tetragonal Pb4AuPd (I422), under biaxial strain of +2.4% in the (001) plane, other dimensions fixed by r2SCAN → mean distance to the nearest neighbour 3.054 Å, shortest distance from Pd to its first shell of neighbours 2.942 Å, longest distance from Pd to its first shell of neighbours 3.110 Å
InTe, two-dimensional crystal, +2% equibiaxial in-plane strain by PBE → mean distance to the nearest neighbour 2.866 Å, height between the outermost atoms 5.514 Å, shortest distance from Te to its first shell of neighbours 2.906 Å, longest distance from Te to its first shell of neighbours 2.906 Å
ZrTiSn2S8, sheet, +1.5% biaxial strain in its plane by PBE → mean distance to the nearest neighbour 2.523 Å, height between the outermost atoms 2.925 Å, shortest distance from S to its first shell of neighbours 2.467 Å, longest distance from S to its first shell of neighbours 2.650 Å
NiAgRu2 (P4mm), on the lattice of NiAgCu2 by PBE → mean distance to the nearest neighbour 2.553 Å, mean distance from the Ru site to its 12 nearest neighbours 2.647 Å
trigonal NiMgO2 (P3m1), at the lattice parameters of FeNiO2 by PBE → mean distance to the nearest neighbour 2.123 Å, mean distance from the Mg site to its 6 nearest neighbours 2.123 Å
orthorhombic Sr6SiGeO2 (Imm2), at the lattice parameters of Ca6SiGeO2 by PBE → mean distance to the nearest neighbour 2.508 Å, mean distance from the Sr site to its 2 nearest neighbours 2.392 Å
Zn2As3I (C2/c), +1.5% uniaxial strain along [010], other dimensions held by PBE → mean distance to the nearest neighbour 2.543 Å, shortest distance from As to its first shell of neighbours 2.461 Å, longest distance from As to its first shell of neighbours 2.563 Å
monoclinic WPbO5 (Pm), at the lattice parameters of HfWO5 by r2SCAN → mean distance to the nearest neighbour 1.905 Å, mean distance from the Pb site to its 6 nearest neighbours 2.147 Å
NbSeTe, two-dimensional crystal, at the lattice parameters of MoSeTe by PBE → mean distance to the nearest neighbour 2.651 Å, height between the outermost atoms 3.620 Å, mean distance from the Nb site to its 6 nearest neighbours 2.686 Å
trigonal Cd2PI (P3m1), under biaxial strain of -2.4% in the (0001) plane, other dimensions fixed by rev-vdW-DF2 → mean distance to the nearest neighbour 2.594 Å, shortest distance from P to its first shell of neighbours 2.454 Å, longest distance from P to its first shell of neighbours 2.484 Å
α-LiH2N, [001], [110] shear strain component = +1.5% by PBEsol → mean distance to the nearest neighbour 1.295 Å, shortest distance from H to its first shell of neighbours 1.036 Å, longest distance from H to its first shell of neighbours 1.038 Å
orthorhombic CoPtFe2 (Pmmm), at the lattice parameters of Fe2PtPd by PBEsol → mean distance to the nearest neighbour 2.587 Å, mean distance from the Co site to its 12 nearest neighbours 2.636 Å
cubic AlMo6Ti (Pm-3), ε = +3% along [111], all other strain components zero by PBE → mean distance to the nearest neighbour 2.593 Å, shortest distance from Al to its first shell of neighbours 2.807 Å, longest distance from Al to its first shell of neighbours 2.847 Å
monoclinic Ge2NPO (Cc), under biaxial strain of +3.6% in the (001) plane, other dimensions fixed by PBEsol → mean distance to the nearest neighbour 1.914 Å, shortest distance from P to its first shell of neighbours 2.298 Å, longest distance from P to its first shell of neighbours 2.325 Å
cubic SnSe2O6 (Pa-3), ε = +1.5% along [001], all other strain components zero by r2SCAN → mean distance to the nearest neighbour 1.751 Å, shortest distance from O to its first shell of neighbours 1.713 Å, longest distance from O to its first shell of neighbours 1.714 Å
Sr3HfTi2O9 (P4/mmm), +6.75% shear strain between [100] and [001] by PBE (remark: doubtful: the cell may not be fully relaxed) → mean distance to the nearest neighbour 2.121 Å